## Ca2CdS3 (#43)
r2SCAN results
remark: or more
effective hole mass mh* along the direction of largest mass: 50 m_e

## K2ZnF4 (I4/mmm)
r2SCAN+rVV10 results
remark: or more
effective hole mass mh* along the direction of largest mass: 50 m_e

## AgMg2InTe4 (I-42m)
r2SCAN+rVV10 results
effective hole mass mh* along the direction of largest mass: 0.83 m_e
separation ΔE between the top valence band and the next lower band at the hole band edge: 0.00 eV
minimum splitting between the top two valence bands near the VBM: 0.00 eV
splitting between the spin-up and spin-down valence band maxima: 0.00 eV

## Sr16Ge16O47S (I4/mmm)
r2SCAN results
effective hole mass mh* along the direction of largest mass: 2.78 m_e
separation ΔE between the top valence band and the next lower band at the hole band edge: 0.00 eV
minimum splitting between the top two valence bands near the VBM: 0.00 eV
splitting between the spin-up and spin-down valence band maxima: 0.00 eV

## weberite-type Ag2AlF7Zn
r2SCAN+rVV10 results
remark: or more
effective hole mass mh* along the direction of largest mass: 50 m_e

## AsCd2Ge2P3 (#5)
r2SCAN results
effective hole mass mh* along the direction of largest mass: 0.52 m_e
separation ΔE between the top valence band and the next lower band at the hole band edge: 0.22 eV
minimum splitting between the top two valence bands near the VBM: 0.15 eV
splitting between the spin-up and spin-down valence band maxima: 0.00 eV

## Ag2InGaTe2Se2 (C2)
r2SCAN+rVV10 results
effective hole mass mh* along the direction of largest mass: 0.79 m_e
separation ΔE between the top valence band and the next lower band at the hole band edge: 0.03 eV
minimum splitting between the top two valence bands near the VBM: 0.02 eV
splitting between the spin-up and spin-down valence band maxima: 0.00 eV

## BiAsTe3 (P21/m)
r2SCAN+rVV10 results
effective hole mass mh* along the direction of largest mass: 2.17 m_e
separation ΔE between the top valence band and the next lower band at the hole band edge: 0.42 eV
minimum splitting between the top two valence bands near the VBM: 0.16 eV
splitting between the spin-up and spin-down valence band maxima: 0.00 eV

## Ba3O5Ti (#140)
r2SCAN results
remark: or more
effective hole mass mh* along the direction of largest mass: 50 m_e

## Cu6S42Si5TiY18 (#146)
r2SCAN results
effective hole mass mh* along the direction of largest mass: 4.43 m_e
separation ΔE between the top valence band and the next lower band at the hole band edge: 0.20 eV
minimum splitting between the top two valence bands near the VBM: 0.00 eV
splitting between the spin-up and spin-down valence band maxima: 0.00 eV

## CdTe3Zn2 (#9)
r2SCAN+rVV10 results
effective hole mass mh* along the direction of largest mass: 0.64 m_e
separation ΔE between the top valence band and the next lower band at the hole band edge: 0.01 eV
minimum splitting between the top two valence bands near the VBM: 0.00 eV
splitting between the spin-up and spin-down valence band maxima: 0.00 eV